Simulation summary

Calculations on Zr3V3N (Fd-3m) with r²SCAN yield a formation energy per atom of -0.58 eV/atom. Calculations on K2CaSi2O5(CO3) (P6322) with HSE06 yield a calculated smallest direct gap of 5.75 eV and a calculated electronic band gap E_g with SOC included of 5.75 eV. Calculations on NbPdTe₅ (#62) with r2SCAN+rVV10 yield a n(Pd 4d) per atom summed over filled states of 9.2, a palladium 4d band centre (filled states only, Fermi level at zero) of -3.73 eV, a n(Nb 4d) per atom summed over filled states of 4.3, a niobium 4d band centre (filled states only, Fermi level at zero) of -2.76 eV, a n(Te 5s) per atom summed over filled states of 1.8 and a tellurium 5s band centre (filled states only, Fermi level at zero) of -11.45 eV. Calculations on SnNbI6 (C2/m) with HSE06 yield a calculated smallest direct gap of 0.94 eV. With r2SCAN+U, we obtain for Ca2MgFe(CO3)4 (P-1) a stiffness matrix element C44 of 52.4 GPa, a stiffness matrix element C55 of 57.3 GPa, a stiffness matrix element C66 of 27.6 GPa, a stiffness matrix element C14 of -1.7 GPa, a stiffness matrix element C15 of -18.5 GPa and a stiffness matrix element C16 of 13.7 GPa. With r2SCAN+U, we obtain for MnO(SeO4) (C2/c) a stiffness matrix element C11 of 90.4 GPa, a stiffness matrix element C12 of 60.6 GPa, a stiffness matrix element C13 of 54.7 GPa, a stiffness matrix element C22 of 144 GPa, a stiffness matrix element C23 of 42.9 GPa and a stiffness matrix element C33 of 242 GPa. Calculations on Zr4BN2 (Cmcm) with r²SCAN yield a calculated energy gap of 0.00 eV. With r²SCAN, we obtain for La5Ag2Ga2 (Cmce) a free-carrier plasma frequency of 2.25 eV, a v_F,rms of 2.20 ×10⁵ m/s, a bulk resistivity × electron mean free path of 23.1 ×10⁻¹⁶ Ω m², a minimum unscreened plasma frequency of 1.83 eV, a largest principal plasma frequency of 2.53 eV and a ρλ product along the best axis of 18.8 ×10⁻¹⁶ Ω m². With HSE06, we obtain for CuS2BrO8 (C2/m) a calculated smallest direct gap of 1.01 eV. With r2SCAN+rVV10, we obtain for C11H12F3NO2 (P21) an EFG V_zz (N) of 2.70 ×10²¹ V/m², an EFG asymmetry parameter η at the N site of 0.83, a magnitude of the N quadrupole coupling constant of 1.33 MHz and a highest pure quadrupole resonance frequency of nitrogen of 1.28 MHz. Calculations on Zr₆AgAu (#200) with r²SCAN yield a closest Zr–Zr contact distance of 2.75 Å, a minimum zirconium–gold bond distance d_min of 3.09 Å and a minimum zirconium–silver bond distance d_min of 3.10 Å. With r²SCAN, we obtain for Ba₃In₈Sn₃ (#71) a Ba 5d partial density of states at the Fermi level per eV per Ba atom of 0.33, an In 5s partial density of states at the Fermi level per eV per In atom of 0.056, an In 5p partial density of states at the Fermi level per eV per In atom of 0.27, a Sn 5s partial density of states at the Fermi level per eV per Sn atom of 0.076 and a Sn 5p partial density of states at the Fermi level per eV per Sn atom of 0.35.